1. Ba2Ca3Si4 [C2/m]: DFT-r2SCAN enthalpy of formation -0.46 eV/atom
2. Na2RuBr6 [P21/c]: r²SCAN+rVV10 shifted to the HSE06 gap computed absorption onset relative to the band gap 0.02 eV, photon energy hν at the 10 per micron onset of direct absorption 1.76 eV, α at 589 nm (direct transitions only) 0.48 per μm, ideal PCE at 0.5 μm absorber thickness (direct transitions only) 27.1 %
3. BaZn [Pm-3m]: DFT-r2SCAN mean Bader atomic volume of barium 31.4 Å3, mean Bader atomic volume of zinc 36.5 Å3
4. BaNiAl [P213]: DFT-r2SCAN intensity reflection coefficient at 450 nm 46 %, intensity reflection coefficient at 550 nm 53 %, intensity reflection coefficient at 633 nm 56 %, intensity reflection coefficient at 650 nm 55 %
5. LaNiRhSbP [P4/nmm]: DFT-r2SCAN plasma frequency ωp 3.10 eV, root-mean-square Fermi velocity 4.06 ×10⁵ m/s, ρ0 × λ 22.7 ×10⁻¹⁶ Ω m², minimum plasma energy ħω_p 2.96 eV, maximum plasma frequency 3.16 eV, ρλ product along the best axis 21.2 ×10⁻¹⁶ Ω m²
6. Tl2PbAuBr6 [P-1]: r²SCAN+rVV10 enthalpy of formation -0.68 eV/atom
7. Ba2Pd2Al [Fdd2]: DFT-r2SCAN computed energy gap 0.00 eV
8. Li2Co3MnO8 [C2/m]: DFT-HSE06 computed lowest direct bandgap 2.48 eV
9. Sr2LaTaO6 [C2/m]: DFT-r2SCAN bandgap (r2SCAN, SOC not included) 4.15 eV
10. Mg6Pd5Sn [Immm]: DFT-r2SCAN mean Bader charge on magnesium atoms 1.58 e, mean Bader charge on palladium atoms -1.68 e, mean Bader charge on tin atoms -1.09 e
11. LiYUSe4 [Imma]: r²SCAN+rVV10 nearest-neighbour Li–Se distance 2.63 Å, nearest-neighbour U–Se distance 2.82 Å, nearest-neighbour Y–Se distance 2.85 Å
12. La4PdZn [P4/mcc]: DFT-r2SCAN La 5d electron count per atom (filled states) 2.3, mean energy of the filled lanthanum 5d states measured from the Fermi level -1.21 eV, La 4f electron count per atom (filled states) 0.1, mean energy of the filled lanthanum 4f states measured from the Fermi level -1.12 eV, Pd 4d electron count per atom (filled states) 9.2, mean energy of the filled palladium 4d states measured from the Fermi level -3.37 eV